Simulation summary

Compound	Method	Si-O distance (reacting bond in the first reactant) [Å]	Si-O Mayer bond order (reacting bond in the first reactant)	Hirshfeld charge on the Si in the first reactant [e]	H-O distance (reacting bond in the second reactant) [Å]	H-O Mayer bond order (reacting bond in the second reactant)
gas-phase formation of Si(OCH<sub>2</sub>CH<sub>3</sub>)(OCH<sub>3</sub>)<sub>3</sub> and CH<sub>3</sub>OH from Si(OCH<sub>3</sub>)<sub>4</sub> and CH<sub>3</sub>CH<sub>2</sub>OH by protonolysis	ωB97X-D3(BJ)	1.63	1.21	0.55	0.96	0.98